Calculated properties

r2SCAN run on ordered Hg0.5Zn0.5S in P-4m2, No. 115 finished: V_zz(Hg) = -9.23 ×10²¹ V/m², (V_xx − V_yy)/V_zz at the Hg site = 0.00, modulus of the mercury nuclear quadrupole coupling e²Qq/h = 86.3 MHz, frequency of the uppermost Hg NQR line = 43.2 MHz
HSE06 run on Ce2H4Se in R-3m, No. 166 finished: theoretical minimum vertical gap between the valence and conduction bands = 2.78 eV
r2SCAN run on Sr3CdIrO6 in R-3c, No. 167 finished: theoretical energy gap including spin-orbit interaction = 0.37 eV
r²SCAN with spin–orbit coupling run on VCo2Rh in P4/mmm finished: MCA constant = 0.27 MJ/m³, magnetocrystalline energy = 0.027 meV per magnetic atom, anisotropy field = 1.5 T, hardness parameter κ = 1.32, BH_max limit = 39 kJ/m³
r²SCAN+rVV10 shifted to the HSE06 gap run on Ho2SiAt2 in R-3m, No. 166 (remark: 4f levels left out) finished: direct contribution to the absorption coefficient at 589 nm = 32 per μm
r²SCAN with spin–orbit coupling run on FeCo14Zn in Amm2, No. 38 finished: MCA constant = 0.13 MJ/m³, magnetocrystalline energy = 0.0092 meV per magnetic atom, anisotropy field = 0.17 T, hardness parameter κ = 0.22, BH_max limit = 229 kJ/m³
r2SCAN run on CaPtAl2 in Cmcm, No. 63 finished: V_zz(Pt) = 17.1 ×10²¹ V/m², (V_xx − V_yy)/V_zz at the Pt site = 0.31
r2SCAN run on Ba2AuIn2 in C2/m, No. 12, 197Au Mössbauer spectrum finished: gold quadrupole splitting Δ = 2.36 mm/s, V_zz(Au) = 19.6 ×10²¹ V/m², (V_xx − V_yy)/V_zz at the Au site = 0.93